PBEsol run on Mg14SnSb (Amm2, No. 38), (001)-plane biaxial strain: +2.4% finished: unit-cell parameter a = 10.32 angstrom, lattice parameter b = 6.958 angstrom, c = 10.40 angstrom, ρ_calc = 2.582 g/cc, nearest-neighbor distance averaged over all atoms = 3.108 angstrom, minimum distance from Sn to its nearest neighbors = 3.110 angstrom
PBEsol run on ScInGa2O6 (R3, No. 146), under biaxial strain of +2.25% in the (0001) plane, other dimensions fixed finished: average in-plane stress (tensile positive) = 9.895 GPa
PBE+D3(BJ) run on PbCdSe2 (P-6m2, No. 187) finished: ΔH_f = -0.25 eV per atom
PBEsol run on orthorhombic LaScO3 (Pnma), +3% uniaxial strain along [100] (remark: without LO-TO splitting) finished: maximum zone-center phonon frequency (no LO-TO splitting) = 645 cm-1
PBE run on CsCl-type AlRh, cell parameters taken from FeRh finished: ν_H = 0.298, v_L (polycrystal) = 6.236 km/s, polycrystalline transverse sound velocity = 3.345 km/s, Debye characteristic temperature from elastic data = 465.6 K
PBEsol run on InAl2Sb2As (Imm2, No. 44) finished: ΔH_f = -0.17 eV per atom
PBE run on Ru (ruthenium) (Fm-3m, No. 225) finished: DOS within ~0.2 eV of E_F = 1.057 states/eV per atom, avg. Fermi velocity v_F = 6.909 10⁵ m/s
PET-OMat-S (machine-learned potential) run on K2ReBr6 (Fm-3m), on the lattice of K2ReCl6 finished: v_L (polycrystal) = 3.098 km/s, polycrystalline transverse sound velocity = 1.510 km/s, Debye characteristic temperature from elastic data = 165.8 K
PBE+D3(BJ) run on Re4S5Se3 (Pm, No. 6), (001)-plane biaxial strain: -4.5% finished: mean atomic volume = 17.2 Å^3/atom
LDA run on BiSbS3 (Immm, No. 71) (remark: doubtful: it relaxed to a cell whose proportions differ from the given one's by over 8%) finished: ΔH_f = -0.19 eV per atom
PBE run on TaSbO5 (P1, No. 1), 67% unlike-species pairs, P1 ordering (remark: doubtful: it includes the strain energy of another functional's geometry) finished: ΔH_f = -2.04 eV per atom
r2SCAN+D3(BJ) run on WMo3S6Se2 (Cm) finished: minimum distance from W to its nearest neighbors = 2.398 angstrom, maximum distance from W to its first-shell neighbors = 2.527 angstrom
MACE-MPA-0 (machine-learned potential) run on Sr3Ti2PbO9 (P4/mmm, No. 123) finished: mean atomic volume = 13.4 Å^3/atom
PBE+D3(BJ) run on LiAg3Cl4 (C2/m), +3% biaxial strain in the (001) plane (remark: doubtful: the differences between the cells may be largely numerical noise or rounding) finished: hole eff. mass (directional harmonic avg.) = 1.010 m0
PBEsol run on In5Al3P7As (Cm), -3% biaxial strain in the (001) plane finished: mean atomic volume = 23.0 Å^3/atom
PET-OMat-S (machine-learned potential) run on GaNb2AsS4 (P-3m1) (remark: without LO-TO splitting) finished: maximum zone-center phonon frequency (no LO-TO splitting) = 423 cm-1